Compound & System & Functional & d_TS(C–N) of the bond formed in the reaction [Å] & Lower bound on the saddle-point imaginary frequency [1/cm] \\
\hline
bare TiN(100) & reaction Ru(dmbd)(CO)3 → RuC9H10O3* (in which its C bonds to the surface's N; Ru(dmbd)(CO)3 = tricarbonyl(2,3-dimethylbutadiene)ruthenium), 1.16 nm² cell & r²SCAN+rVV10 & 1.77 & 409 \\